titanium-doped HfO₂ in the polar Pca2_1 phase, Ti on 12.5% of cation sites, (001) film at +2% biaxial strain, one quasi-random Hf28Ti4O64 cell by HSE06 on r²SCAN+rVV10 geometries (remark: not checked against measurements) -> calculated band gap (counting any defect levels) 4.64 eV
TiO₂ (anatase, 8 f.u.) with Ti partially replaced by 3 Ga and 3 Ta, one quasi-random cell, stress-free, space group P1 by PBEsol (remark: not checked against measurements) -> calculated band gap 2.27 eV